Simulation summary

compound, space group, theory, remark, result
orthorhombic FeCo2NiB2, "Fmm2, no. 42", DFT (LDA), -, density of states within about 0.4 eV of the Fermi level 1.033 states/eV per atom; spin polarisation near the Fermi level -44.90 %; largest spin moment on one atom 1.928 μB
rhombohedral PdNiBr6, "R-3, no. 148", DFT (PBEsol), not the ground state; doubtful, volume 23.3 Å³/atom